First-principles data

formula  space group  functional  result
AgAu3O6  P1  DFT-r2SCAN  volumetric mass density 10.07 g/cm3; formation energy with respect to competing phases 43 meV atom⁻¹; cohesive energy 3.15 eV per atom
Y2SbS  R-3m  DFT-r2SCAN  volumetric mass density 5.43 g/cm3; formation energy with respect to competing phases 49 meV atom⁻¹; density of states at the Fermi energy 0.39 per eV per atom
Rb2LiYF6  Fm-3m  DFT-r2SCAN  net magnetic moment μ 0.00 μB/atom
SrWO4 (strontium tungstate)  P6222  DFT-r2SCAN  net magnetic moment μ 0.00 μB/atom